First-principles data

| compound | space group | system | method | remark | result |
|---|---|---|---|---|---|
| GaAs (gallium(III) arsenide) | No. 216 | Se on As's site at the intrinsic stacking fault on (111), net charge +1 e | r2SCAN (VASP) | not checked against measurements; uncertain by about 0.005 eV from the potential step across the fault | dopant segregation energy at the site closest to the fault plane, taken from the side of the polar fault with the lower dopant energy, negative values meaning segregation is favored -0.026 eV |
| pristine NiAl (110) facet | - | F atom (bonded to Al and Ni of the surface; one of 2 alike) of reacted SF4 (split into S (on Al and Ni), 2 × F (on Al and Ni) and 2 × F (on Al)), at a coverage of 1.08/nm² | r2SCAN ΔSCF on r2SCAN+rVV10 geometries | its lab check passed, but had no case like this; other products may be lower | F 1s XPS peak position on a Fermi-referenced binding-energy scale calibrated with one measured line 684.17 eV |
| PtBi2 | P31m | r2SCAN structure | r2SCAN + Boltzmann transport with a constant mean free path | this method missed its lab check; without dispersion, so weakly bound layers or chains may lie too far apart | ordinary Hall coefficient for B ∥ a and ω_cτ ≪ 1 at 295 K (R_H < 0 for electrons) 7.46 ×10⁻¹⁰ m³/C; low-field ordinary Hall coeff. (295 K, B ∥ c, n-type negative) 9.29 ×10⁻¹⁰ m³/C; ordinary Hall coefficient R_0 in the weak-field limit at 295 K, averaged over directions (negative for electron-like carriers) 8.07 ×10⁻¹⁰ m³/C |
| BH3(ads) → BH2(ads) + H(ads) on Mo(110) at a (CH3)3CN precoverage of 1.7 nm⁻² | - | supercell area of 1.75 nm² | RPBE//rev-vdW-DF2 | the clean surface's cell may differ in width | change in apparent activation energy relative to the clean surface, both measured from the gas phase -0.05 eV |